1. an isolated pair of neutral H and Fe atoms, lowest electronic state found, head-on collision, by centre-of-mass energy: scalar-relativistic CCSD(T) (remark: not checked against measurements) distance of closest approach (at 3 eV) 0.984 Å, distance of closest approach (at 10 eV) 0.810 Å, distance of closest approach (at 30 eV) 0.619 Å, distance of closest approach (at 100 eV) 0.427 Å, distance of closest approach (at 300 eV) 0.2823 Å, distance of closest approach (at 1000 eV) 0.1526 Å
2. two-atom system of uncharged Cr and In in free space, lowest electronic state found, head-on collision, by centre-of-mass energy: scalar-relativistic r2SCAN (remark: not checked against measurements) distance of closest approach (at 1000 eV) 0.608 Å, distance of closest approach (at 3000 eV) 0.4271 Å